DFT results

## monoclinic CuAgZnSiS2Te2 (space group #5)
HSE results
calculated band gap: 0.91 eV

## Hf3Zr3CoAlIn (space group P-6)
MACE-MPA-0 (machine-learned potential) results
bulk modulus: 108 GPa

## AlB2-type ZrB2 (space group P6/mmm), Ga substituting for Zr, 1 in 8
MS1 results
density of states within about 0.4 eV of the Fermi level: 0.104 states/eV per atom

## tetragonal intermetallic Y3Au2Ga (space group #123), Sc_Y (next to 4 Au and 4 Ga), 1-in-12 replacement
r²SCAN results
density of states within about 0.4 eV of the Fermi level: 0.557 states/eV per atom

## rhombohedral YSc2N (yttrium scandium nitride) (space group #166), (11-20) facet, 4.9 Å thick
GGA-PBEsol results
work function: 3.09 eV

## CoCuIn2 (space group P6/mmm), neutral Cu-on-In antisite (next to 6 Co), 36-atom cell
PBEsol+DMFT results
largest lasting moment of a d shell in the paramagnet: 0.943 μB
largest instantaneous moment of a d shell: 1.612 μB

## intermetallic WPt2Ni, (100)-oriented film, ~10 Å slab cut parallel to {110} of the tetragonal parent structure, with Co occupying the outermost Ni sites
r²SCAN results
density of states within about 0.2 eV of the Fermi level: 0.686 states/eV per atom
spin polarisation near the Fermi level: -5.02 %
largest spin moment on one atom: 2.064 μB

## orthorhombic intermetallic Ir3CoCu2Al6 (space group #25), Au_Cu (14-fold site), 1-in-8 replacement
MACE-MPA-0 (machine-learned potential) results
substitution energy: 0.10 eV